According to HSE06 ΔSCF on r²SCAN+rVV10 geometries, a surface N atom (bonded to H and Si, and to Ti of the adsorbate; donating an H bond to N; 0.1 Å above the adsorbate-free surface's top heavy atom) beside the adsorbed product of the step N-H* + Ti(OiPr)4 → N-Ti(OiPr)3* + iPrOH on β-Si3N4(0001) (6.0 NH2/nm², 6.0 NH/nm²) (θ = 0.67 nm⁻²) (remark: its lab check passed, but had no case like this; the product may have lower forms) has a N 1s binding energy (referenced to the vacuum level of the adsorbate-free surface, calibrated to one measured line) of 400.86 eV and a ΔBE(N 1s) vs. the substrate peak of 0.43 eV.
At the RPBE ΔSCF on r²SCAN+rVV10 geometries level, an N atom (in C2H5N; bonded to 2 C, and to 2 Mo of the surface) of the adsorbed product of the step NMe2* → MeN=CH2* + H* (earlier: NMe2 is adsorbed alone) on bare (110)-oriented molybdenum surface (θ = 0.89 nm⁻²) (remark: its lab check passed, but had no case like this; the product may have lower forms) shows a N 1s binding energy (referenced to the Fermi level, calibrated to one measured line) of 398.45 eV.
At the PBEsol ΔSCF on r²SCAN+rVV10 geometries level, an N atom (bonded to 2 H and N, and to Hf of the surface) of intact adsorbed N2H4 on bare m-HfO2(-111) surface (θ = 0.76 nm⁻²) (remark: its lab check passed, but had no case like this) shows a N 1s binding energy (referenced to the vacuum level of the adsorbate-free surface, calibrated to one measured line) of 407.04 eV.
At the HSE06 ΔSCF on r²SCAN+rVV10 geometries level, an N atom (in C8H12HfNO2; bonded to 2 C and Hf) of the adsorbed product of the step O-Hf(C5H5)(NMe2)2* + HCOOH → O-Hf(C5H5)(NMe2)(O2CH)* + HNMe2 (earlier: HfCp(NMe2)3 binds at O-H and loses NMe2 as HNMe2) on (101) face of alpha-cristobalite SiO2 carrying 4.9 hydroxyls per square nanometre as single silanols (θ = 0.61 nm⁻²) (remark: its lab check passed, but had no case like this; the product may have lower forms) shows a N 1s binding energy (referenced to the vacuum level of the adsorbate-free surface, calibrated to one measured line) of 403.19 eV.